Computed values

| Formula | Space group | System | Functional | Substitution energy E_sub [eV] |
|---|---|---|---|---|
| InNb₃ | Pm3̄n | tin substituting for indium, on 1 of 8 sublattice sites | DFT-PBEsol | -0.79 |